compound & system & method & remark & polar displacement of the metals along the armchair axis at s = 0.06 Å [Å] & polar displacement of the metals along the armchair axis at s = 0.13 Å [Å] & polar displacement of the metals along the armchair axis at s = 0.2 Å [Å] & polar displacement of the metals along the armchair axis at s = 0.28 Å [Å] & polar displacement of the metals along the armchair axis at s = 0.36 Å [Å] \\
\hline
single SnTe sheet adopting the SnS crystal structure & at +2% strain along the zigzag axis with the other axis held, uniform polarization reversal at fixed lattice, s is the path length over all atoms & r2SCAN+rVV10 & not checked against measurements & 0.22 & 0.19 & 0.14 & 0.08 & 0.00 \\